crystal & space group & case & functional & remark & result \\
\hline
Ge$_{2}$SiC & R3m & (11$\bar{2}$0) surface, 5.3 Å thick & LDA & doubtful & average DOS within approximately ±0.2 eV of the Fermi level 0.148 states/eV per atom \\
ordered Ta$_{0.5}$Nb$_{0.5}$S$_{2}$ & P2/m & - & RPBE & - & average DOS within approximately ±0.2 eV of the Fermi level 0.508 states/eV per atom \\
B1 niobium monocarbide & - & - & r2SCAN & - & average DOS within approximately ±0.2 eV of the Fermi level 0.354 states/eV per atom; average band velocity magnitude at E$_{F}$ 8.442 10⁵ m/s \\
TiCo$_{6}$Ge$_{6}$ & P6/mmm & (10$\bar{1}$1) surface, 7.6 Å thick & LDA & - & average DOS within approximately ±0.2 eV of the Fermi level 0.850 states/eV per atom \\
Ba4Sr & - & (100) film, about 11 Å thick ({210} on the underlying cubic axes), with Ca for the outermost Ba & revPBE & - & average DOS within approximately ±0.2 eV of the Fermi level 0.834 states/eV per atom \\
perovskite YTiO3 & Pnma & (001) surface, 5.2 Å film & PBEsol & - & average DOS within approximately ±0.2 eV of the Fermi level 0.491 states/eV per atom \\
RuPd$_{2}$NiGe$_{2}$ & P4/nmm & (100) surface, 5.5 Å thick & PBE & - & average DOS within approximately ±0.2 eV of the Fermi level 0.661 states/eV per atom \\
In$_{2}$GaAl$_{3}$As$_{6}$ & C2/m & (100) surface, 13.6 Å thick & vdW-DF & - & average DOS within approximately ±0.2 eV of the Fermi level 0.281 states/eV per atom \\
ordered PtGe$_{0.5}$Si$_{0.5}$ & Pmn2$_{1}$ & - & PW91 & - & average DOS within approximately ±0.2 eV of the Fermi level 0.233 states/eV per atom \\
TiSi2 & - & (001) film, about 11 Å thick, with Zr for the outermost Ti & r2SCAN & - & average DOS within approximately ±0.2 eV of the Fermi level 0.428 states/eV per atom \\
D023 titanium trialuminide & - & (100) surface, 5.8 Å thick & PBE & - & average DOS within approximately ±0.2 eV of the Fermi level 0.693 states/eV per atom \\
Th2Al & - & (101) film, about 9 Å thick & r2SCAN & - & average DOS within approximately ±0.2 eV of the Fermi level 1.090 states/eV per atom \\